According to r2SCAN+U, FeCoYb₂O₆ in C2/m has an electrons per atom (filled shells, Fe 3d) of 5.7, a band centre from the valence band top (filled shells, Fe 3d) of -5.77 eV, an electrons per atom (filled shells, O 2p) of 5.0 and a band centre from the valence band top (filled shells, O 2p) of -3.00 eV.
At the DFT-HSE06 level, BiGd₃O₄Cl₄ in Amm2 shows a computed band gap of 5.18 eV.
According to DFT-r2SCAN, Pd3PtZn in C2/c has a mean interband ε2 from 800 to 2500 nm of 60.
According to DFT-r2SCAN, Cu₂BaO₄ in I4₁/a has an elastic constant (C16) of -16.4 GPa.
At the r2SCAN shifted to the HSE06 gap level, GdCs₃Sb₂O₆ in P3̄m1 shows a refractive index at long wavelengths of 1.89, an electronic permittivity of 3.58, a refractive index at 589 nm of 1.95, a birefringence at long wavelengths of 0.073, a birefringence at 589 nm of 0.087 and a Abbe number of 22.
According to DFT-r2SCAN, Pd₉V₂Hf in I4/mmm has an electrons per atom (filled shells, Hf 5d) of 2.7, a band centre from the Fermi level (filled shells, Hf 5d) of -3.11 eV, an electrons per atom (filled shells, V 3d) of 3.6, a band centre from the Fermi level (filled shells, V 3d) of -1.93 eV, an electrons per atom (filled shells, Pd 4d) of 9.3 and a band centre from the Fermi level (filled shells, Pd 4d) of -3.10 eV.
According to DFT-r2SCAN, Pr2Al3Ge4 in Cmce has an electrons per atom (filled shells, Pr 5d) of 2.3, a band centre from the Fermi level (filled shells, Pr 5d) of -3.18 eV, an electrons per atom (filled shells, Al 3p) of 1.9, a band centre from the Fermi level (filled shells, Al 3p) of -4.94 eV, an electrons per atom (filled shells, Ge 4s) of 1.4 and a band centre from the Fermi level (filled shells, Ge 4s) of -8.79 eV.
At the DFT-r2SCAN level, CuPt₅Mg₂ in I4/mmm shows a mean Bader charge (Mg) of 1.65 e, a mean Bader charge (Pt) of -0.69 e and a mean Bader charge (Cu) of 0.15 e.
At the DFT-r2SCAN level, Al₂GaAuCa in I4mm shows a states at the Fermi level per eV per atom of its element (Ca 3d) of 0.25, a states at the Fermi level per eV per atom of its element (Au 5d) of 0.077, a states at the Fermi level per eV per atom of its element (Ga 4s) of 0.020, a states at the Fermi level per eV per atom of its element (Ga 4p) of 0.41 and a states at the Fermi level per eV per atom of its element (Al 3p) of 0.28.
At the r2SCAN+rVV10 level, TiRbCsBr₆ in P312 shows a distance to the next valence band of 0.00 eV.
At the DFT-r2SCAN level, Pd₆Sb₂Se in P6̄2m shows an electrons per atom (filled shells, Se 4p) of 4.3 and a band centre from the Fermi level (filled shells, Se 4p) of -5.02 eV.
At the DFT-r2SCAN level, ZnTi in Pmma shows a unscreened plasma energy of free electrons of 3.44 eV, a least unscreened plasma energy over polarisations of 2.81 eV, a lowest plasmon of 14.57 eV, a sunlight absorbed by an opaque piece of 45 %, a daylight through a 10 nm film of 19 % and a width of hyperbolic range of 0.00 eV.
According to DFT-r2SCAN, ZrCd₂BiO₆ in R3 has a states at Fermi level with spin-orbit coupling of 0.17 per eV per atom.
According to DFT-r2SCAN, CaHf2ZrN4 in Imma has a formation energy of -1.86 eV/atom.
According to DFT-r2SCAN, LaNi2Ag3 in P6/mmm has a width of hyperbolic range of 0.00 eV and a mean interband ε2 from 800 to 2500 nm of 52.
According to r2SCAN+U+rVV10, SnMn₂Tl₃Cl₉ in P3̄m1 has a band centre from the valence band top (filled shells, Sn 5s) of -4.53 eV, an electrons per atom (filled shells, Sn 5p) of 1.3, an electrons per atom (filled shells, Cl 3p) of 5.5 and a band centre from the valence band top (filled shells, Cl 3p) of -2.97 eV.